Computed values

Al-substituting Cl at the [001] symmetric tilt Σ5 (310) grain boundary in CsCl-type IrAl, substituting for Al 1.3 Å from the boundary plane, one solute atom per 0.85 nm² by DFT (r2SCAN) (remark: not checked against measurements) => segregation energy from a substitutional site in bulk IrAl (negative if bound) -1.56 eV